At the DFT-PBE level, Hf2PtNiGe2 [P-4m2] shows a computed E_g of 0.25 eV.

According to PET-OMat-S (machine-learned potential), Y3Sc2AlN6 [P3m1] (remark: without LO-TO splitting) has a highest optical phonon frequency at Γ of 612 cm-1.

At the HSE06@PBE level, Li2TaNbO6 [R3] (under biaxial strain of +0.75% in the (10-10) plane) shows a computed E_g of 6.00 eV.

According to DFT-PBEsol, ZrGeSi2O8 [Cmm2] has a ρ_calc of 5.104 g/cm³, a mean nearest-neighbour distance of 1.822 angstrom, a cell parameter a of 6.122 angstrom, a lattice parameter b of 6.350 angstrom, a length of lattice vector c of 5.825 angstrom and a mean distance between the zirconium site and the 6 closest atoms of 2.046 angstrom.